MACE-MPA-0 (machine-learned potential) run on tetragonal BaCaZr2O6 (#121) finished: E_form = -3.4 eV/atom